Task: estimate the PBEsol+D3(BJ) result for Cd2BaRb2S4 in No. 12 (remark: doubtful: it includes the strain energy of another functional's geometry).
Answer: ΔE_f -1.23 eV per atom

Task: estimate the vdW-DF3-opt1 result for RhCoW2 in No. 1 (P1 atomic arrangement with 67% mixed pairs).
Answer: density of states within about 0.4 eV of the Fermi energy 0.829 states/eV per atom

Task: estimate the DFT-r2SCAN result for Al3CuAg2Mo2 in No. 99.
Answer: ΔE_f 0.10 eV per atom

Task: estimate the PET-OMAD-S (machine-learned potential) result for Nb6Sc2AsP3 in No. 38.
Answer: atomic volume 16.4 Å³/atom

Q: What does DFT-r2SCAN give for Sn3Si3C4Ge2 in No. 8 (ε_biax = -1.6% in the (001) plane)?
A: The maximum distance from C to its first-shell neighbors is 2.349 Å and the strain perpendicular to the (001) plane is 0.842 %.

Task: estimate the DFT-r2SCAN result for Ti4Zr2GeAs2 in No. 38 (ε_biax = +1% in the (001) plane).
Answer: E_strain 2.310 meV per atom and average in-plane stress (tensile positive) 2.177 GPa

Task: estimate the TM result for Mo5Ta3 in No. 155.
Answer: 589 nm reflectivity 64.74 %, refractive index at 589 nm 3.640, extinction coefficient k at 589 nm 4.445, refractive index at 193 nm 1.416 and extinction coefficient k at 193 nm 3.091

Task: estimate the SCAN result for RbBrF2 in No. 166 (using the CsBrF2 cell parameters) (remark: doubtful: it relaxed to a cell whose proportions differ from the given one's by over 8%).
Answer: CBM effective mass 1.33 mₑ

Q: What does rVV10 give for AgPbOBr in P4/nmm?
A: The atomic volume is 26.9 Å³/atom.

Q: What does PBEsol+DMFT give for Mn2TmGe2 in No. 139 (ε_biax = -3% in the (110) plane)?
A: The largest lasting magnetic moment of any d shell in the paramagnetic regime is 1.994 μ_B and the max. d-shell μ_inst is 2.645 μ_B.

Q: What does rVV10 give for AlFe2Hf in No. 225?
A: The atomic volume is 13.8 Å³/atom.

Task: estimate the DFT-PBEsol result for TaYN2O in No. 12.
Answer: atomic volume 12.1 Å³/atom

Q: What does DFT-PBEsol give for BaSiP2O8 in C2/m (-0.8% biaxial strain in the (001) plane)?
A: The atomic volume is 12.3 Å³/atom.

Task: estimate the DFT-PBEsol result for OsAsP in No. 10.
Answer: hole effective mass (harmonic mean over directions) 0.303 mₑ

Q: What does MACE-MPA-0 (machine-learned potential) give for CrNbCN in C2/m?
A: The atomic volume is 9.7 Å³/atom.

Q: What does DFT-PBEsol give for Pd3Ag5 in No. 10?
A: The atomic volume is 15.8 Å³/atom.